Computed values

Compound; Symmetry; System; Theory; Remark; Result
NbPV; P-62m; -; r2SCAN; doubtful; bulk resistivity at room temperature 91 μΩ-cm
C2Si3; Cm; +1.6% biaxial strain in the (001) plane, other dimensions held; HSE06; -; "mean density of states in a window of roughly ±0.2 eV centred on E_F 0.110 states/eV per atom; E_strain 7.175 meV/atom; mean in-plane normal stress in the tension-positive convention 5.916 GPa"
AlGaInP3; Cm; -; EV93; -; hole effective mass m_h* harmonically averaged over directions 0.321 m₀
delafossite CoO2Pt; -; +0.75% shear strain between [0001] and [11-20]; PBEsol; -; "total EPC strength λ 0.075; mean free path of electrons at room temperature 55.95 nm"
MoW3; Immm; -2% biaxial strain in the (010) plane; HSEsol; -; volume per atom 15 Å^3/atom
AgCuHgSnSe4; I-4; on the lattice of AgCuHgGeSe4; LDA; -; calculated E_g 0.0 eV
MgBeAsH; P3m1; -; MACE-MPA-0 (machine-learned potential); -; B_0 65 GPa
Cd4SeO3; Cm; -; r2SCAN; -; "ρ 6.826 g/cc; mean nearest-neighbor separation 2.257 angstrom; length of lattice vector a 12.30 angstrom; b-axis length 3.928 angstrom; c 6.208 angstrom; conventional unit cell angle β 110.7 °"